DFT results

Calculations on a neutral Te interstitial in MoReS2Te2 (Imm2) (24-atom cell) with GGA-PBEsol yield a density of states within about 0.4 eV of the Fermi energy of 0.331 states/eV per atom. Experiment gives Ga2O3 (C2/m) an electron affinity of 4 eV. Calculations on the (0001) surface of corundum-type Ga2O3 (6.7 Å slab) with GGA-PBEsol yield a conduction band minimum below the vacuum level of 4.1 eV.